Simulation summary

Calculations on the (001) surface of SrAu3Sn2 [C2/m] (13.2 Å film) with DFT (LDA) (remark: doubtful: it includes the strain energy of another functional's geometry) yield a surface formation energy of 0.9 J/m².